| crystal | space group | functional | remark | result |
|---|---|---|---|---|
| orthorhombic dicobalt nitride | Pnnm | PET-OMAD-S (machine-learned potential) | without LO-TO splitting | top zone-centre optical mode 648 cm⁻¹ |
| monoclinic GdY₃O₄F₄ | Cm | GGA-PBEsol | - | density ρ 5.973 g/cm³; mean distance to the closest neighbouring atom 2.306 angstrom; unit-cell parameter a 12.79 angstrom; b-axis lattice constant 3.790 angstrom; unit cell dimension c 6.564 angstrom; angle between the a and c axes of the conventional cell 99.83 ° |